DFT results

| compound | symmetry | theory | computed band gap [eV] |
|---|---|---|---|
| Hf2ZrGeO8 | Amm2 | r2SCANh | 3.78 |